Relaxed structures from a DFT study of interstitial O near the interface of amorphous Al2O3 on monolayer MoS2

They can include metastable forms and reference structures, such as a clean host or a free molecule. Learned potentials proposed many of the starting structures, and made any amorphous part.

A periodic cell (Al120H16Mo32O189S64), relaxed in HSE06+D3(BJ):
421
Lattice="12.6898 10.9897 0 -12.6898 10.9897 0 0 0 19.6064" pbc="T T T"
S -3.291 3.577 1.53
S 3.05 3.586 1.54
S -4.889 6.328 1.523
S -1.715 6.328 1.529
S 1.448 6.314 1.524
S 4.628 6.301 1.494
S -6.485 9.079 1.538
S -3.31 9.083 1.521
S -0.153 9.079 1.531
S 3.04 9.074 1.527
S 6.236 9.085 1.49
S 9.401 9.088 1.509
S -8.065 11.815 1.546
S -4.892 11.817 1.534
S -1.724 11.83 1.539
S 1.452 11.837 1.548
S 4.648 11.838 1.494
S 7.814 11.828 1.516
S -6.476 14.561 1.516
S -3.298 14.565 1.517
S -0.137 14.588 1.542
S 3.053 14.596 1.524
S 6.222 14.582 1.511
S -4.886 17.312 1.506
S -1.709 17.327 1.519
S 1.459 17.343 1.544
S 4.626 17.331 1.528
S -0.133 3.581 1.563
S -9.646 9.084 1.56
S -11.213 11.823 1.593
S 10.98 11.831 1.551
S -0.119 20.07 1.561
Mo 6.209 5.407 3.046
Mo 1.426 8.144 3.049
Mo 4.667 8.137 3.023
Mo 7.809 8.171 3.032
Mo 3.059 10.942 3.038
Mo 6.218 10.909 3.042
Mo 4.641 13.66 3.047
Mo -3.296 16.4 3.047
Mo -1.718 2.665 3.091
Mo 1.471 2.683 3.093
Mo -3.299 5.409 3.062
Mo -0.127 5.42 3.079
Mo 3.047 5.422 3.061
Mo -8.056 8.159 3.086
Mo -4.889 8.166 3.058
Mo -1.73 8.164 3.064
Mo -9.635 10.908 3.107
Mo -6.475 10.907 3.082
Mo -3.304 10.907 3.072
Mo -0.137 10.911 3.07
Mo 9.388 10.908 3.067
Mo 12.554 10.913 3.096
Mo -8.054 13.659 3.071
Mo -4.886 13.661 3.059
Mo -1.718 13.661 3.073
Mo 1.467 13.675 3.062
Mo 7.8 13.659 3.055
Mo -0.127 16.419 3.071
Mo 3.047 16.417 3.07
Mo 6.209 16.403 3.061
Mo -1.725 19.153 3.064
Mo 1.458 19.155 3.097
S 3.06 9.069 4.468
S -3.315 3.582 4.609
S -0.12 3.59 4.62
S 3.063 3.605 4.611
S -4.889 6.33 4.586
S -1.727 6.332 4.601
S 1.46 6.339 4.612
S 4.64 6.335 4.592
S -9.64 9.068 4.637
S -6.464 9.073 4.617
S -3.311 9.074 4.605
S -0.14 9.073 4.602
S 6.223 9.073 4.577
S 9.375 9.073 4.593
S -11.24 11.842 4.62
S -8.047 11.836 4.625
S -4.883 11.835 4.608
S -1.719 11.83 4.609
S 1.463 11.836 4.577
S 4.64 11.829 4.587
S 7.792 11.824 4.593
S 10.958 11.824 4.626
S -6.468 14.579 4.599
S -3.305 14.581 4.599
S -0.116 14.581 4.598
S 3.063 14.581 4.588
S 6.214 14.569 4.595
S -4.887 17.325 4.565
S -1.728 17.321 4.595
S 1.457 17.319 4.623
S 4.634 17.313 4.615
S -0.149 20.063 4.62
O 3.079 9.066 5.938
H -10.455 10.812 6.579
H 1.997 10.932 6.626
H -4.383 6.877 6.784
H -4.449 17.853 6.781
H -3.978 12.455 6.957
H 9.008 13.312 7.14
O -1.466 3.685 7.336
O -1.48 14.616 7.267
O 2.103 2.724 7.383
H 3.04 13.445 7.365
O 2.081 13.773 7.4
O -10.48 10.915 7.533
H -9.068 13.261 7.527
O 2.099 11.101 7.565
O -1.152 6.729 7.738
O -4.256 6.983 7.737
O 10.366 9.221 7.671
O -2.252 9.295 7.705
O -4.322 17.967 7.734
O -0.468 0.751 7.841
O -0.531 11.79 7.825
O -3.483 12.648 7.752
O -8.089 13.168 7.803
O 4.568 13.201 7.795
O -1.232 17.608 7.767
O 0.611 9.03 7.906
O 9.369 12.803 7.868
O 0.47 19.937 7.876
Al -1.737 13.112 8.019
O -6.175 15.705 8.041
O 6.539 15.687 8.003
O 3.739 4.926 8.116
O 0.948 5.466 8.091
O 3.754 15.979 8.061
O 0.898 16.435 8.059
Al 1.235 1.43 8.18
Al -1.485 2.216 8.24
Al -0.81 5.031 8.151
Al -2.571 7.699 8.23
O -7.815 10.069 8.222
Al -0.842 15.894 8.199
Al -2.631 18.625 8.23
Al -0.921 21 8.241
Al 0.644 7.274 8.347
Al -0.809 10.028 8.26
Al 1.116 12.492 8.291
Al 0.491 18.186 8.326
O 2.552 18.683 8.297
Al 2.087 4.149 8.404
O 2.563 7.7 8.404
Al 2.363 9.514 8.447
O 4.417 10.059 8.442
Al 5.131 14.763 8.401
Al 2.128 15.252 8.413
Al -10.587 9.393 8.482
Al -7.557 14.789 8.464
Al -5.672 6.2 8.632
O -7.172 7.262 8.596
O 5.454 7.28 8.611
Al 6.965 6.234 8.653
Al -7.503 11.695 8.704
Al 5.037 11.763 8.686
Al 3.8 6.551 8.797
Al 3.842 17.596 8.767
O 6.701 12.241 9.124
O 0.221 2.853 9.234
O -5.946 12.347 9.156
Al -7.201 8.886 9.322
O 0.304 13.914 9.254
Al 5.352 8.881 9.383
Al -4.172 12.628 9.449
Al 8.444 12.56 9.399
O -10.542 12.207 9.681
O 2.104 12.285 9.743
O -2.207 13.103 9.757
O -1.286 4.979 9.875
O -2.73 7.397 9.933
O -1.3 15.847 9.914
O -2.763 18.309 9.93
O -2.034 2.072 9.977
O 0.076 7.46 10.035
O 0.03 18.398 10.036
O -0.862 21.023 10.022
O 2.444 3.866 10.126
O -0.782 10.116 10.055
O 2.54 14.985 10.1
O -10.739 9.756 10.221
O 2.008 9.825 10.235
O 9.198 11.15 10.152
O -3.519 11.153 10.204
O -7.599 14.51 10.217
O 5.134 14.585 10.197
O -5.22 6.339 10.338
O -5.913 9.456 10.333
O 6.707 9.506 10.26
O -5.28 17.343 10.355
O 3.549 6.278 10.544
O -7.976 11.64 10.464
O 4.691 11.741 10.477
O 3.576 17.345 10.52
Al 1.401 2.507 10.636
Al 1.53 13.686 10.642
O 7.88 13.721 10.638
Al -1.096 3.42 10.7
O -4.799 13.751 10.695
Al -1.056 14.192 10.694
Al -1.32 6.549 10.771
O -8.228 8.778 10.778
Al -1.778 11.391 10.807
Al 11.036 11.419 10.828
Al 6.067 13.089 10.84
Al -1.356 17.431 10.759
O 4.479 8.713 10.904
Al 0.44 8.99 10.916
Al -9.725 11.259 10.918
Al 2.973 11.308 10.925
Al -6.587 13.072 10.881
Al 0.357 19.949 10.93
Al 3.8 4.564 11.112
Al 8.068 10.246 11.089
Al 3.878 15.647 11.113
Al -4.61 10.243 11.178
O -0.04 1.068 11.403
Al -3.9 7.313 11.351
O -0.414 12.39 11.389
Al -3.924 18.266 11.351
Al 3.266 7.683 11.636
Al 3.251 18.763 11.595
Al -7.226 10.107 11.697
Al 5.471 10.108 11.745
O 0.319 3.387 11.843
Al -5.995 5.774 11.802
Al 6.649 5.775 11.823
O 0.407 14.475 11.829
O -3.655 8.982 11.912
O 8.998 8.972 11.853
O -5.808 11.35 11.993
O 6.897 11.317 11.994
O -2.301 3.694 12.05
O -2.605 6.385 12.12
O 1.616 8.075 12.133
O -10.253 12.791 12.144
O 2.401 12.846 12.13
Al -4.002 14.289 12.129
Al 8.678 14.273 12.072
O -2.266 14.582 12.078
O -2.652 17.292 12.105
O 1.577 19.071 12.122
O 5.134 5.102 12.298
O -0.283 5.847 12.254
O -0.77 8.589 12.333
O 5.168 16.141 12.31
O -0.315 16.855 12.279
O -8.97 10.473 12.394
O 3.753 10.549 12.397
O -0.812 19.58 12.356
O -2.268 10.972 12.526
O 10.443 10.986 12.505
O 2.693 4.515 12.631
O -6.992 13.425 12.627
O 5.729 13.437 12.602
O 2.727 15.548 12.626
O -5.141 4.475 12.69
O -5.165 15.468 12.711
O 7.567 6.948 12.773
O -5.106 6.956 12.763
Al 0.572 1.695 12.913
Al 0.52 12.783 12.864
Al 10.373 9.278 13.046
Al 0.827 4.578 13.096
Al -1.911 5.098 13.104
Al 0.309 7.314 13.122
Al -2.254 9.276 13.105
Al 0.844 15.622 13.11
Al -1.903 16.033 13.094
Al 0.282 18.319 13.14
O -6.658 9.2 13.154
O 6.032 9.179 13.18
O -4.06 12.954 13.241
O 8.654 12.955 13.204
O 3.846 7.275 13.32
O 3.84 18.318 13.279
Al 3.018 2.855 13.607
Al -5.791 12.399 13.624
Al 6.92 12.396 13.599
Al 3.008 13.87 13.611
O 1.181 11.208 13.664
Al -2.55 12.213 13.705
Al 10.144 12.199 13.711
Al -6.791 14.956 13.692
Al 5.921 14.958 13.681
Al -9.729 10.997 13.837
Al 2.926 10.999 13.819
O -11.464 11.181 13.788
Al 3.219 5.735 14.005
Al 3.235 16.771 13.978
O -0.869 1.707 14.087
O 1.296 3.008 14.136
Al -4.748 5.876 14.116
O 1.396 6.027 14.128
Al -7.956 8.592 14.132
Al 4.726 8.565 14.148
O -0.873 12.711 14.095
O 1.292 14.032 14.136
Al -4.749 16.84 14.111
O 1.404 17.058 14.123
O -0.68 4.505 14.311
O -3.218 4.962 14.317
O -0.673 15.504 14.326
O -3.224 15.899 14.308
O 4.149 4.031 14.478
O -3.404 8.784 14.503
O 9.283 8.8 14.471
O 4.17 15.015 14.466
O -0.76 7.301 14.645
O -9.13 12.439 14.648
O 3.515 12.439 14.638
Al -5.377 9.299 14.748
Al 7.302 9.303 14.737
O -0.779 18.296 14.675
O -1.172 9.903 14.839
O -5.919 11.057 14.791
O 6.772 11.064 14.778
O -6.016 13.758 14.829
O 6.701 13.756 14.809
O -6.315 16.388 14.814
O 6.387 16.387 14.807
O -9.202 9.681 14.911
O 3.463 9.671 14.879
O -1.173 20.907 14.916
Al 0.066 11.121 15.021
Al 0.079 0.113 15.097
O -3.083 11.576 15.21
O 9.587 11.58 15.208
Al -0.281 2.985 15.382
Al -0.276 13.982 15.389
O -6.842 8.4 15.462
O 5.839 8.407 15.479
Al -0.126 5.802 15.657
O -4.399 6.708 15.734
Al -0.143 16.792 15.68
O -4.386 17.686 15.71
Al -2.737 18.279 15.747
O 3.464 6.005 15.806
Al -2.75 7.295 15.764
O 3.475 17.007 15.782
Al -0.325 8.536 15.946
Al -2.958 4.511 16.038
Al -2.852 9.958 16.026
Al 9.843 9.958 16.02
Al -2.963 15.49 16.039
Al -0.337 19.524 15.988
O 0.972 9.783 16.079
O -2.074 2.977 16.228
Al 4.252 4.479 16.238
O 0.335 12.425 16.223
O -2.068 13.963 16.243
Al 4.251 15.472 16.221
O 0.971 20.759 16.159
O 0.322 1.447 16.258
O -1.858 5.841 16.397
O -4.634 9.782 16.424
O 8.053 9.779 16.41
Al -8.794 12.574 16.397
Al 3.889 12.572 16.378
O -1.869 16.819 16.402
O 0.493 4.272 16.471
Al -9.995 9.688 16.48
Al 2.686 9.682 16.455
O 0.491 15.263 16.485
Al -5.773 5.66 16.589
O 0.789 7.165 16.6
Al -5.807 11.17 16.626
Al 6.883 11.17 16.613
Al -5.85 13.9 16.586
Al 6.841 13.898 16.569
Al -5.772 16.654 16.588
O 0.782 18.141 16.618
O -1.952 8.521 16.747
Al -3.024 12.539 16.674
Al 9.658 12.544 16.669
O 3.182 3.162 16.815
O -4.53 4.282 16.781
O 3.181 14.151 16.797
O -4.535 15.272 16.785
O -1.98 19.496 16.766
O -7.143 12.455 16.879
O 5.542 12.455 16.851
O 5.728 15.23 17.041
Al 2.457 6.767 17.088
O -4.716 12.584 17.129
O 7.967 12.585 17.128
O -6.961 15.234 17.058
Al 2.462 17.753 17.077
Al -7.301 8.232 17.15
Al 5.392 8.241 17.165
O -9.876 11.346 17.203
O 2.815 11.336 17.184
O -9.233 8.295 17.279
O 3.451 8.302 17.275
O -2.329 11.135 17.483
O 10.356 11.144 17.482
Al 1.796 3.978 17.592
Al 1.805 14.962 17.589
O -6.55 6.813 17.652
O 6.15 6.821 17.657
O -6.934 9.942 17.663
O 5.76 9.951 17.669
Al -11.525 11.936 17.694
Al 1.165 11.924 17.663
H -1.516 11.001 18.008
H 11.16 11.018 18.018
O 2.431 5.445 18.191
O 2.458 16.426 18.173
H -7.486 10.403 18.296
H 5.202 10.423 18.289
O 1.325 13.507 18.542
O 1.325 2.533 18.563
O 0.103 10.924 18.559
O -12.596 10.96 18.607
H 0.279 10.242 19.205
H 0.273 21.235 19.214
H 0.748 2.657 19.328
H 0.747 13.627 19.307

A periodic cell (Al120H16Mo32O189S64, charge -1, net moment 1 μB), relaxed in HSE06+D3(BJ):
421
Lattice="12.6898 10.9897 0 -12.6898 10.9897 0 0 0 19.6064" pbc="T T T"
S -3.465 9.229 1.545
S -3.427 3.706 1.554
S -0.25 3.723 1.565
S 2.938 3.731 1.571
S -5.033 6.455 1.553
S -1.854 6.476 1.552
S 1.333 6.47 1.582
S 4.514 6.458 1.581
S -9.772 9.203 1.585
S -6.626 9.211 1.564
S -0.315 9.233 1.577
S 6.139 9.235 1.568
S 9.291 9.226 1.561
S -11.334 11.948 1.61
S -8.19 11.949 1.567
S 1.343 11.94 1.639
S 4.507 11.94 1.605
S -5.026 11.962 1.566
S -1.848 11.969 1.586
S 7.679 11.955 1.589
S 10.859 11.959 1.573
S -6.597 14.711 1.563
S -3.423 14.706 1.563
S -0.247 14.706 1.585
S 2.933 14.701 1.599
S 6.083 14.693 1.572
S 4.493 17.445 1.571
S -5.006 17.463 1.572
S -1.83 17.457 1.565
S 1.341 17.459 1.586
S -0.237 20.192 1.593
S 2.921 9.167 1.696
Mo -1.835 2.804 3.101
Mo 1.352 2.811 3.102
Mo -3.431 5.542 3.08
Mo 2.928 5.543 3.116
Mo 6.096 5.541 3.112
Mo -0.265 5.558 3.096
Mo -8.189 8.284 3.117
Mo -5.034 8.302 3.083
Mo -1.901 8.313 3.095
Mo 1.189 8.287 3.143
Mo 4.642 8.273 3.147
Mo 7.717 8.323 3.104
Mo -9.757 11.033 3.125
Mo -6.61 11.04 3.108
Mo -3.448 11.046 3.105
Mo -0.283 11.046 3.137
Mo 6.106 11.036 3.141
Mo 9.283 11.045 3.114
Mo 12.438 11.043 3.117
Mo -8.181 13.783 3.102
Mo -5.014 13.796 3.101
Mo -1.846 13.801 3.116
Mo 1.339 13.794 3.132
Mo 4.517 13.78 3.132
Mo 7.683 13.799 3.107
Mo -3.416 16.536 3.096
Mo -0.246 16.546 3.112
Mo 2.921 16.539 3.123
Mo 6.077 16.527 3.104
Mo -1.833 19.289 3.108
Mo 1.339 19.282 3.13
Mo 2.925 11.059 3.164
S -3.417 3.727 4.635
S -0.239 3.726 4.619
S 2.933 3.72 4.635
S -5.015 6.464 4.609
S -1.869 6.47 4.615
S 2.909 9.118 4.554
S -6.603 9.206 4.644
S -3.475 9.215 4.636
S -11.357 11.972 4.634
S -5.023 11.967 4.643
S 10.861 11.975 4.648
S -6.598 14.698 4.643
S -3.433 14.715 4.644
S -0.247 14.717 4.642
S -4.994 17.462 4.622
S -1.843 17.455 4.637
S 1.314 6.44 4.66
S 4.517 6.433 4.67
S -9.764 9.201 4.665
S -0.359 9.223 4.675
S 6.17 9.217 4.696
S 9.292 9.219 4.652
S -8.18 11.959 4.651
S -1.871 11.975 4.654
S 1.31 11.967 4.672
S 4.52 11.954 4.687
S 7.702 11.974 4.655
S 2.93 14.713 4.661
S 6.102 14.707 4.655
S 4.509 17.445 4.659
S 1.331 17.452 4.666
S -0.256 20.203 4.655
O 2.917 9.076 6.053
H -10.86 10.783 6.625
H 2.498 11.145 6.72
H -4.477 6.87 6.762
H -4.387 17.861 6.767
H 8.742 12.446 6.949
H -3.93 12.579 6.936
O -1.479 3.53 7.245
O -1.377 14.566 7.333
O 2.11 2.686 7.386
H -9.616 13.358 7.356
O -10.578 10.981 7.522
H 3.158 13.349 7.451
O 2.179 13.607 7.514
O 2.156 10.97 7.597
O -1.261 6.539 7.706
O -4.325 6.962 7.715
O 0.411 8.834 7.691
O -2.339 9.197 7.697
O 10.467 9.179 7.708
O 9.265 12.551 7.744
O -4.238 17.911 7.724
O -0.493 0.702 7.821
O -0.487 11.709 7.846
O -3.442 12.635 7.759
O -8.101 13.126 7.799
O 4.689 13.16 7.783
O -1.116 17.588 7.766
O 0.624 19.933 7.927
Al -1.693 2.029 8.001
O 3.766 4.901 8.021
O 0.864 5.324 7.992
Al 2.115 9.22 8.004
Al -1.681 13.054 8.04
O -6.153 15.642 8.007
O 6.513 15.698 7.987
Al -0.873 4.837 8.146
O 5.033 10.101 8.068
Al 0.504 7.091 8.225
O 2.475 7.48 8.158
Al -2.628 7.586 8.195
Al -0.892 9.948 8.199
Al -0.764 15.891 8.213
O 3.724 15.856 8.153
O 0.986 16.37 8.164
Al -2.54 18.571 8.22
Al 1.152 1.414 8.28
Al -0.801 20.929 8.27
Al 2.127 4.187 8.368
O -8.266 10.002 8.442
Al 1.189 12.345 8.4
Al -7.548 14.698 8.388
Al 5.159 14.726 8.429
Al 0.651 18.174 8.365
O 2.597 18.641 8.366
O 5.522 7.243 8.523
Al -10.329 9.448 8.504
Al -5.713 6.197 8.635
Al 7.018 6.163 8.605
O -7.226 7.243 8.617
Al 5.315 11.737 8.584
Al 2.094 15.069 8.571
Al 3.853 6.54 8.673
Al -7.637 11.701 8.703
Al 3.822 17.481 8.802
O -5.975 12.189 9.137
O 0.341 2.83 9.24
Al 5.541 8.9 9.187
O 6.858 12.316 9.177
O 0.483 13.826 9.327
Al -7.325 8.831 9.397
Al -4.228 12.523 9.396
Al 8.607 12.593 9.45
O -2.148 2.043 9.748
O -10.523 12.217 9.719
O -2.082 13.022 9.78
O -1.293 4.784 9.871
O -2.747 7.274 9.896
O 0.009 7.328 9.928
O 1.954 9.496 9.852
O 2.112 12.02 9.908
O -1.206 15.792 9.928
O -2.687 18.254 9.919
O -0.779 10.057 9.991
O 2.552 3.961 10.064
O 0.09 18.369 10.056
O -0.763 21.037 10.062
O -3.496 11.104 10.162
O 9.232 11.092 10.183
O -7.546 14.523 10.187
O 5.229 14.545 10.221
O 2.643 14.774 10.225
O -5.251 6.326 10.335
O 6.794 9.396 10.289
O -5.97 9.465 10.269
O -10.679 9.768 10.264
O 4.789 11.529 10.34
O -5.223 17.307 10.309
O 3.652 6.338 10.45
Al 3.135 10.721 10.52
O -7.973 11.661 10.498
Al 1.572 2.638 10.616
O 4.367 8.895 10.568
O -4.785 13.686 10.623
O 3.578 17.248 10.562
Al -1.012 3.152 10.674
Al -1.348 6.375 10.704
O 8 13.756 10.671
Al -0.948 14.139 10.713
Al 0.395 8.861 10.777
Al 10.955 11.344 10.807
Al -1.723 11.376 10.781
Al -6.594 13.043 10.843
Al 6.215 13.09 10.84
Al 1.644 13.467 10.799
Al -1.288 17.382 10.766
O -8.208 8.692 10.913
Al -9.7 11.256 10.948
Al 0.435 19.909 10.938
Al 3.903 4.627 11.067
Al -4.615 10.196 11.113
Al 8.109 10.19 11.123
Al 3.925 15.558 11.171
Al -3.888 7.249 11.328
Al -3.863 18.234 11.323
O -0.361 1.341 11.389
O -0.321 12.328 11.419
Al 3.277 7.771 11.476
Al 5.51 10.169 11.581
Al -7.212 10.089 11.741
Al 3.274 18.648 11.657
O 0.45 3.446 11.8
Al -5.98 5.742 11.809
O -3.646 8.935 11.841
Al -5.981 16.747 11.782
O 9.076 8.927 11.853
O 6.949 11.356 11.92
O 0.459 14.423 11.892
O 1.599 8.069 11.985
O -5.78 11.293 11.99
O -2.2 3.554 12.077
O -2.63 6.242 12.057
O -10.254 12.805 12.112
Al -3.973 14.243 12.052
Al 8.751 14.283 12.125
O -2.231 14.538 12.058
O -2.61 17.247 12.094
O -0.284 5.834 12.218
O 3.659 10.427 12.239
O 1.616 19.021 12.152
O 5.179 5.138 12.285
O -0.782 8.557 12.272
O 5.197 16.1 12.339
O -0.275 16.828 12.297
O -8.93 10.501 12.425
O 2.431 12.859 12.369
O -0.758 19.571 12.369
O -2.253 10.958 12.491
O 10.44 10.952 12.524
O 2.765 4.531 12.575
O -6.952 13.411 12.594
O 5.781 13.422 12.593
O -5.119 15.438 12.644
O -5.109 4.462 12.707
O 7.611 6.936 12.734
O 2.731 15.575 12.706
O -5.081 6.93 12.755
Al 0.554 1.772 12.861
Al 0.525 12.779 12.945
O 6.018 9.24 13.023
Al -2.254 9.259 13.048
Al 0.889 4.621 13.063
Al -1.858 5.026 13.07
Al 0.318 7.317 13.056
Al 10.427 9.259 13.078
Al -1.892 15.984 13.095
O 3.867 7.368 13.164
O -6.632 9.164 13.177
O -4.043 12.927 13.186
O 8.675 12.947 13.23
Al 0.855 15.609 13.157
Al 0.296 18.299 13.166
O 3.859 18.278 13.347
Al 3.047 2.867 13.589
Al 2.906 11.187 13.597
Al -5.759 12.379 13.598
Al 6.948 12.398 13.59
O -11.483 11.198 13.683
O 1.147 11.213 13.704
Al -2.537 12.197 13.681
Al 10.176 12.199 13.703
Al 2.984 13.929 13.729
Al -6.747 14.937 13.664
Al 5.937 14.945 13.704
Al -9.744 10.986 13.843
Al 3.297 5.803 13.882
O 1.46 6.092 14.018
Al 4.695 8.706 14.005
O -0.84 1.716 14.092
O 1.33 3.037 14.11
Al -4.71 5.839 14.098
O -0.889 12.729 14.122
Al -4.708 16.834 14.076
Al 3.222 16.767 14.063
Al -7.945 8.582 14.156
O 1.388 17.06 14.195
O -0.622 4.517 14.298
O -3.176 4.909 14.293
O 1.274 14.075 14.258
O -3.215 15.866 14.303
O 4.198 4.014 14.436
O -0.682 15.511 14.357
O -3.395 8.779 14.458
O 9.292 8.805 14.469
O 4.194 15.048 14.528
O -0.755 7.295 14.605
O -9.146 12.434 14.633
Al -5.369 9.29 14.734
Al 7.336 9.299 14.709
O 3.453 9.805 14.736
O 6.8 11.051 14.741
O 3.554 12.474 14.65
O -0.788 18.301 14.691
O -1.175 9.905 14.828
O -5.914 11.049 14.776
O -5.971 13.743 14.799
O 6.716 13.744 14.818
O -6.27 16.372 14.757
O 6.425 16.376 14.811
O -9.199 9.677 14.916
O -1.156 20.908 14.888
Al 0.095 0.13 15.045
Al 0.062 11.117 15.057
O -3.09 11.58 15.189
O 9.622 11.585 15.207
O 5.822 8.448 15.339
Al -0.242 2.995 15.374
Al -0.283 13.991 15.437
O -6.833 8.403 15.483
Al -0.133 5.805 15.644
O 3.51 6.042 15.683
O -4.357 6.685 15.705
Al -2.719 7.292 15.719
Al -0.139 16.798 15.706
O -4.367 17.689 15.673
Al -2.718 18.283 15.746
Al -0.314 8.533 15.911
O 3.472 17.011 15.854
Al -2.935 4.503 16.028
Al -2.833 9.954 15.991
Al 9.85 9.966 16.02
Al -2.96 15.49 16.042
Al -0.324 19.542 15.988
O 0.967 9.781 16.072
O 0.997 20.77 16.093
O 0.371 1.451 16.228
O -2.038 2.978 16.23
Al 4.243 4.503 16.187
Al 2.703 9.745 16.317
O 0.316 12.424 16.26
O -2.069 13.967 16.27
Al 4.264 15.483 16.288
O -1.841 5.838 16.376
O -4.616 9.774 16.398
O 8.06 9.776 16.393
Al -8.784 12.582 16.375
Al 3.902 12.58 16.383
O -1.874 16.823 16.416
O 0.515 4.288 16.46
O 0.804 7.155 16.54
Al -9.985 9.694 16.491
O 0.473 15.279 16.544
Al -5.771 16.649 16.534
Al -5.74 5.658 16.581
Al -5.793 11.166 16.608
Al 6.892 11.17 16.586
Al -5.844 13.898 16.559
Al 6.86 13.895 16.575
O 0.778 18.164 16.649
O -1.939 8.51 16.716
Al -3.018 12.531 16.662
Al 9.682 12.549 16.667
O 3.186 3.169 16.769
O -4.503 4.274 16.776
O -7.132 12.456 16.849
O 5.56 12.46 16.849
O 3.19 14.161 16.838
O -4.538 15.276 16.774
O -1.969 19.513 16.759
Al 2.495 6.8 16.967
Al 5.375 8.257 17.028
O -6.965 15.237 16.997
O 3.462 8.342 17.119
O -4.71 12.581 17.117
O 7.987 12.577 17.113
O 5.761 15.232 17.063
Al 2.451 17.768 17.133
Al -7.284 8.233 17.169
O 2.819 11.346 17.162
O -9.86 11.358 17.199
O -9.227 8.307 17.306
O 6.124 6.841 17.54
O -2.309 11.123 17.451
O 10.371 11.146 17.483
Al 1.83 4.004 17.568
O -6.518 6.813 17.646
O 5.755 9.945 17.589
Al 1.8 14.968 17.632
O -6.908 9.945 17.667
Al 1.177 11.919 17.682
Al -11.502 11.966 17.686
H -1.508 10.993 17.994
H 11.18 11.015 18.011
O 2.533 5.475 18.07
H 5.187 10.394 18.217
O 2.444 16.436 18.225
H -7.435 10.404 18.324
O 1.343 2.57 18.551
O -12.565 10.942 18.551
O 0.112 10.925 18.576
O 1.34 13.5 18.574
H 0.273 10.264 19.247
H 0.79 2.693 19.334
H 0.276 21.369 19.308
H 0.782 13.592 19.356
